DFT results

We ran DFT (LDA) on Cd₂SnGePSb₃ [P1] (remark: doubtful: it includes the strain energy of another functional's geometry) and found that its E_mix (ref. Cd₂Sn₂PSb₃ and Cd₂Ge₂PSb₃, both C2) is 2.968 meV per atom.